Formula	Symmetry	Functional	Density of states within about 0.2 eV of the Fermi level [states/eV per atom]
trigonal Pb2H3I	#164	v2-sregTM	0.030